Task: estimate the binary-encounter-Bethe (BEB) theory on G0W0 levels//ωB97X-D3(BJ) result for gaseous RhI (name: rhodium monoiodide) (remark: not checked against measurements).
Answer: electron-impact ionisation rate coefficient for Maxwellian electrons at kT = 2 eV 1e-15 m³/s, electron-impact ionisation rate coefficient for Maxwellian electrons at kT = 3 eV 6.3e-15 m³/s, electron-impact ionisation rate coefficient for Maxwellian electrons at kT = 5 eV 3e-14 m³/s and electron-impact ionisation rate coefficient for Maxwellian electrons at kT = 10 eV 1.2e-13 m³/s

Q: What does HSE06 on r2SCAN geometries give for a Zn atom (bonded to 4 O; 3.43 Å from the defect) at interstitial H (charge +1; as a hydroxyl; nearest metals Ga at 2.4 Å, In at 2.5 Å, Zn at 2.6 Å, Zn at 2.7 Å and In at 3.2 Å) in amorphous In-Ga-Zn oxide (In:Ga:Zn = 2:1:3) (remark: such values missed their lab check; a learned potential made the glass; includes a lasting rearrangement of the glass)?
A: The QCC C_Q for Zn-67 is 24.9 MHz.

Q: What does r²SCAN give for the complex formed by P replacing Si and a N-site vacancy (PSi–VN) in β-trisilicon tetranitride (3-fold Si-coordinated N site, mean distance 1.74 Å, total magnetic moment 0 μB for q = +2 and 1 μB for q = +1) (remark: one charge is never the lowest (negative U); such values missed their lab check)?
A: The relaxation energy in charge state +2, from the equilibrium geometry of charge state +1 is 1.65 eV and the relaxation energy in charge state +1, from the equilibrium geometry of charge state +2 is 1.07 eV.

Task: estimate the DD-RSH-CAM result for As replacing Zn (AsZn) in ZnMgSe2 (P-4m2) (chemically ordered alloy).
Answer: distance between As and its nearest neighbor Se in the +3 charge state 2.34 angstrom, As dopant offset from the lattice site at q = +3 0.01 angstrom, distance between As and its nearest neighbor Se in the +2 charge state 2.47 angstrom, As dopant offset from the lattice site at q = +2 0.01 angstrom, distance between As and its nearest neighbor Se in the +1 charge state 2.56 angstrom and As dopant offset from the lattice site at q = +1 0.02 angstrom

Q: What does rev-vdW-DF2 give for SiHCl2/C6H6-covered tetragonal MoSi2(112) (Si-terminated, 1.8 C6H6/nm²) (periodic surface cell of 1.65 square nanometres)?
A: The sum of net atomic Bader charges over the adsorbate is -0.54 e, the Δφ on adsorption is 0.23 eV and the largest harmonic frequency of the adsorbed species is 1349 cm⁻¹.

Task: estimate the rev-vdW-DF2 result for an ordered monolayer of the phosphonic acid C6H2F5O3P (R-PO(OH)2 → RPO3H* + H*, R = pentafluorophenyl, H* on a surface anion) on adsorbate-free GaN(10-10) (3.04 molecules/nm², 1 per cell) (remark: this kind of calculation missed its lab check; protons moved, so the layer isn't quite the equation's product).
Answer: height of the monolayer's topmost atom above that of the uncoated surface, excluding hydrogen atoms 7.6 angstrom

Task: estimate the optB88-vdW//rev-vdW-DF2 result for atomic Cl adsorbed on Si-terminated C54-TiSi2(111) precovered with 3.9 (Cp) per nm² (periodic surface cell of 1.82 square nanometres) (remark: the same calculation in rev-vdW-DF2 missed its lab check on clean surfaces; the surface itself rearranges; the layer has a lower arrangement that the search missed).
Answer: energy of adsorption (negative = exothermic) -3.40 eV

Task: estimate the r²SCAN result for interstitial He (He_i) in titanium(IV) carbide (Fm-3m) (minimum-energy configuration, He_C plus kicked-out C, He coordination 6 Ti + 4 C, off-lattice host C).
Answer: minimum He-Ti distance 2.10 angstrom, minimum He-C distance 2.46 angstrom and He–vacancy distance (vacancy on the nearest ideal C site) 0.51 angstrom

Q: What does PBEsol on r2SCAN+rVV10 geometries give for an MFM capacitor at V = 0 (film: Pca21 ZrO2 (001), both electrodes: Al (110)) (8 cation planes thick, fcc Al strained to fit the film, abrupt single-domain model, polarization counted from cubic fluorite, polarized from bottom to top, with one O moved from the film's outermost layer into the electrode at the bottom interface, one per 80 Å², neutral cell) (remark: the same calculation in r2SCAN+rVV10 missed its lab check; the electrode is strained by up to 6.5%; an electrode reconstructed)?
A: The energy change on moving that oxygen atom into the electrode is 0.76 eV.

Q: What does r2SCAN ΔSCF on r2SCAN+rVV10 geometries give for a surface Al atom (bonded to 3 O, and to Cl of the adsorbate; 0.4 Å above the adsorbate-free surface's top heavy atom; one of 3 alike) beside intact adsorbed GaCl3 on clean α-Al2O3(0001) (surface coverage 0.73 nm⁻²) (remark: its lab check passed, but had no case like this)?
A: The Al 2p3/2 relative binding energy (substrate line set to zero) is 0.42 eV, the initial-state component of the Al 2p3/2 binding energy shift with respect to the substrate line is 0.15 eV and the final-state (screening) contribution to the Al 2p3/2 binding energy shift from the substrate line is 0.27 eV.

Task: estimate the r²SCAN result for Mn replacing Sr (MnSr) in Aurivillius-phase strontium bismuth tantalum oxide (Cmc21).
Answer: distance between Mn and its nearest neighbor O in the +4 charge state 1.61 angstrom, Mn dopant offset from the lattice site at q = +4 1.00 angstrom, distance between Mn and its nearest neighbor O in the +3 charge state 1.67 angstrom, Mn dopant offset from the lattice site at q = +3 0.98 angstrom, distance between Mn and its nearest neighbor O in the +2 charge state 1.79 angstrom and Mn dopant offset from the lattice site at q = +2 1.19 angstrom

Q: What does RPBE//rev-vdW-DF2 give for the reaction 5 Ti(CH3)Cl3(g) + 54 SiH2I2(g) → Ti5Si3(s) + 36 SiHI3(g) + 15 SiH3Cl(g) + 11 H2(g) + 5 CH4(g) (remark: this method missed its lab check, putting depositions too far uphill)?
A: The ZPE-uncorrected reaction energy (electronic energies only) is -0.98 eV, the reaction free energy at 200 °C with each gas at 1 bar is -2.48 eV, the reaction free energy at 300 °C with each gas at 1 bar is -2.82 eV and the reaction free energy at 400 °C with each gas at 1 bar is -3.23 eV.

Q: What does r2SCAN+rVV10 give for Ti-doped polar orthorhombic Hf0.75Zr0.25O2 (Pca2₁) with Ti on 3.12% of cation sites (zero external stress, one Hf23Zr8TiO64 SQS supercell, one domain, index 1 for the long axis and 3 for the polar axis, pointing along P relative to fluorite) (remark: not checked against measurements)?
A: The stiffness tensor element c11 is 386 GPa, the stiffness tensor element c22 is 407 GPa, the stiffness tensor element c33 is 395 GPa, the stiffness tensor element c23 is 129 GPa, the stiffness tensor element c13 is 109 GPa and the stiffness tensor element c12 is 147 GPa.

Task: estimate the HSE06 on r2SCAN geometries result for an O atom (bonded to 2 Ga; 2.53 Å from the defect) at an O vacancy (charge 0; the missing O was bonded to 3 Ga; nearest metals Ga at 1.6 Å, Ga at 1.6 Å, Ga at 2.9 Å, Zn at 3.7 Å and Ga at 3.7 Å) in amorphous Ga-Zn-O with Ga:Zn = 5:1 (remark: such values missed their lab check; a learned potential made the glass).
Answer: ¹⁷O quadrupole coupling constant (C_Q) -5.23 MHz

Task: estimate the r2SCAN molecular dynamics result for the recoil ejection of HfBr from the surface of hydroxylated monoclinic HfO2(001), with 7.6 bridging OH per nm², then modified (OH replaced by Br: 3.8 per nm²) (E_kick = 11.91 eV away from the surface along its normal, on HfBr as a whole incl. bridging ligands, single run, 5 Hf-O and 1 Br-Hf anchoring bonds, Hf 2.60 Å below the topmost atom, 1.06 nm² cell, 0 K, fragment tracked as kicked atoms with attached ligands, dissociated ones removed) (remark: may be off, as the trajectory didn't conserve energy well).
Answer: M_frag (atomic spheres) at 17.8 fs 0.00 μ_B, M_frag (atomic spheres) at 37.3 fs 0.00 μ_B, M_frag (atomic spheres) at 61.3 fs 0.00 μ_B, M_frag (atomic spheres) at 91.3 fs 0.00 μ_B, M_frag (atomic spheres) at 130.3 fs 0.00 μ_B and M_frag (atomic spheres) at 187.3 fs 0.00 μ_B

Q: What does HSE06 on r2SCAN geometries give for an O atom (bonded to 1 In, 1 Ga and 2 Zn; 2.75 Å from the defect) at interstitial H (charge -1; as a hydroxyl; nearest metals Zn at 2.3 Å, Zn at 2.4 Å, Ga at 2.5 Å, Ga at 2.6 Å and Zn at 2.7 Å) in non-crystalline In–Ga–Zn oxide with [In]:[Ga]:[Zn] = 2:3:1 (remark: such values missed their lab check; a learned potential made the glass; metals trap two of the electrons, and in HSE06 such forms are almost never as stable as charge +1)?
A: The ¹⁷O quadrupole coupling constant (C_Q) is 2.30 MHz.